When FeMn$_3$(1 0 0) in I4/mmm (d$_{slab}$ = 5.2 Å) is calculated with MEAM (force field), the surface energy γ is 1.8 J m-2.